Calculated properties

Compound; Space group; Functional; States at the Fermi level [per eV per atom]
HfCo6Ga6; Immm; r²SCAN; 0.25
Sc2NiRh3; R-3m; r²SCAN; 0.70
Y2In5Ge; Pmmm; r²SCAN; 0.37
Sr6Cu2N; P2_1/c; r²SCAN; 0.56
Mn3Al2Si3; P-1; r²SCAN; 0.31
La2SbTe; R-3m; r2SCAN+rVV10; 0.45
Bi3Te2Se; P-3m1; r2SCAN+rVV10; 0.037
CuPdSnS4; Imma; r²SCAN; 0.27
La2Zn4AlSi3; P-4m2; r²SCAN; 0.28
Sr3In8Al3; Immm; r²SCAN; 0.38
ScHfTi2As2; I4mm; r²SCAN; 0.41
Ag3Ga2Al4; P-1; r²SCAN; 0.31
CaRh6SiP3; P-6m2; r²SCAN; 0.45
Sr3In2GeSi; Imm2; r²SCAN; 0.26
Sc6Ru5Rh; Immm; r²SCAN; 0.58
Er3Fe4Ge4; Immm; r²SCAN; 0.54